Mo2Zn3O9 (P21/m), substitutional Bi on the Zn site (Bi(Zn)) (site 2 of 3), sublattice concentration 1/6 by r2SCAN+D3(BJ) -> net spin magnetisation per cell 1 μB
Sn3HfSe8 (P-1), substitutional P on the Se site (P(Se)) (site 1 of 4), sublattice concentration 1/16 by rVV10 (remark: doubtful: the moment doesn't fit the electron count, so bands are partly filled on this k-mesh) -> net spin magnetisation per cell 0.663 μB, maximum atom-resolved spin moment 0.222 μB
alpha-V2O5 (Pmmn), P substituting for O (1-fold site), 1 in 20 by HLE17 -> net spin magnetisation per cell 4.998 μB, maximum atom-resolved spin moment 1.664 μB
ZnHg3CdS5 (Cm), neutral Hg on the S site (Hg(S)) (site 1 of 5), 30-atom supercell by r2SCAN (remark: doubtful) -> net spin magnetisation per cell 0.375 μB, maximum atom-resolved spin moment 0.044 μB
M-type TaYO4, substitutional Cr on the Y site (Cr(Y)), sublattice concentration 1/4 by PBEsol+SOC -> net spin magnetisation per cell 2.999 μB, maximum atom-resolved spin moment 2.782 μB, maximum absolute m_orb over all atomic sites 0.054 μB
RuBa2O2Se2 (C2/m), substitutional As on the Se site (As(Se)), As doping level: 25% by HSE06 -> net spin magnetisation per cell 3 μB, maximum atom-resolved spin moment 1.605 μB
AlGa3P3Sb (Pmm2), neutral Al on the Sb site (Al(Sb)), 32-atom supercell by PBEsol (remark: doubtful: the moment doesn't fit the electron count, so bands are partly filled on this k-mesh) -> net spin magnetisation per cell 0.666 μB, maximum atom-resolved spin moment 0.070 μB
CuNi4La (P-6m2), substitutional Au on the Cu site (Au(Cu)), sublattice concentration 1/6 by r2SCAN (remark: doubtful: two programs disagree under PBEsol) -> net spin magnetisation per cell 6.554 μB
H6NC2OCl (P21/m), Si substituting for N, 1 in 4 by r2SCAN+D4 -> net spin magnetisation per cell 1 μB, maximum atom-resolved spin moment 0.327 μB
zinc-blende BeS (F-43m), substitutional Br on the S site (Br(S)), Br doping level: 3.7% by r2SCAN (remark: doubtful) -> net spin magnetisation per cell 0.094 μB, maximum atom-resolved spin moment 0.002 μB
SrHfO3 (Cmcm), Rh substituting for Sr (4-fold site), 1 in 8 by PBEsol -> net spin magnetisation per cell 3 μB, maximum atom-resolved spin moment 2.040 μB
Na3Mn2SbO6 (C2/m), neutral Sb vacancy, 48-atom cell by r2SCAN -> net spin magnetisation per cell 1 μB, maximum atom-resolved spin moment 4.379 μB